First-principles data

HgCoMn₄O₈ (space group F4̄3m); PBE+U; formation energy: -1.65 eV/atom
Ir₄CoCu₄Al₇ (space group Cmm2), ε_biax = -0.75% in the (100) plane; MACE-MPA-0 (machine-learned potential); energy relative to the unstrained cell: 1.606 meV/atom; mean in-plane stress, positive in tension: -2.566 GPa
ordered Sn₁.₅Ge₁.₅N₄ (space group R3); PET-OMat-S (machine-learned potential) (remark: without LO-TO splitting); highest zone-center phonon: 780 cm-1
La₂BiAlO₆ (space group P6̄m2); SCAN; volume: 15.7 Å³/atom
NiMoAl₁₀ (space group P312), ε_biax = -1% in the (0001) plane; PBE; lattice constant a: 4.827 Å; lattice constant c: 9.018 Å; density: 3.873 g/cm³; mean distance to the nearest neighbour: 2.755 Å; shortest distance from Ni to its first shell of neighbours: 2.743 Å; longest distance from Ni to its first shell of neighbours: 2.787 Å
KGeI₂Br (space group P4/mmm); AM05 (remark: without LO-TO splitting); highest zone-center phonon: 74 cm-1
Sc₂In₂GaN₅ (space group Cm); PBEsol; volume: 11.4 Å³/atom
W₃ReSe₈ (space group P6̄m2), at 4.5 gigapascals; r2SCAN+rVV10; density of states within about 0.4 eV of the Fermi level: 0.249 states/eV per atom
Sn4SiGe3 (space group P3m1), +3% biaxial strain in the (0001) plane; PET-MAD-S 1.6 (machine-learned potential); energy relative to the unstrained cell: 16.48 meV/atom; mean in-plane stress, positive in tension: 2.977 GPa
tetragonal PbTiO3 (space group P4mm), +1.5% biaxial strain in the (001) plane; PBEsol; computed band gap: 1.64 eV
YScNb₂O₈ (space group P1), ε_[010] = -0.5%, uniaxial; MACE-MPA-0 (machine-learned potential); volume: 12.0 Å³/atom
Sr₂CoSbO₆ (space group C2/m); PBE+U; lattice constant a: 9.615 Å; lattice constant b: 5.720 Å; lattice constant c: 5.763 Å; β of the conventional cell: 126.2 °
Ga₃PBiSb (space group Cm); MACE-MPA-0 (machine-learned potential); bulk modulus: 51 GPa
NaLaW2Se8 (space group I-4); PET-OMat-S (machine-learned potential); elastic constant C44: 8.26 GPa; Poisson's ratio (Hill average): 0.364; longitudinal speed of sound in a polycrystal: 2.741 km/s; transverse speed of sound in a polycrystal: 1.266 km/s; elastic Debye temperature: 138.5 K
KBiF₄ (space group R3̄m); SevenNet-l3i5 (machine-learned potential); lowest optical phonon at the zone centre (negative if imaginary): 13.51 cm⁻¹
Mn₃RhN (space group Pm3̄m); LDA (remark: doubtful: a missing or small moment may come from starting with too little spin, or none); bulk modulus: 341 GPa
Na2Li2SeTe (space group P4mm); PBEsol; electron effective mass: 0.26 m_e
FeNbTe₄ (space group Pm); rev-vdW-DF2; volume: 24.5 Å³/atom
W₆Cr₇ (space group R3̄m), ε_biax = -1.5% in the (0001) plane; PBE; energy relative to the unstrained cell: 10.40 meV/atom; mean in-plane stress, positive in tension: -7.940 GPa
BaSrTi2O6 (space group Cm); PBEsol (remark: doubtful); hole mass (harmonic mean over directions): 1.175 m_e
VCr₂O₆ (space group Cmmm); PBEsol; volume: 9.4 Å³/atom
FeMn₃PtNi₃ (space group P4̄m2); r2SCAN; magnetic moment: 1.99 μB/atom
Li₂TaNbO₆ (space group R3), ε_biax = +1% in the (0001) plane; PBE; strain normal to the (0001) plane: -0.265 %
FeNiBP (space group Pm), at 6 gigapascals; revPBE; density of states within about 0.2 eV of the Fermi level: 0.539 states/eV per atom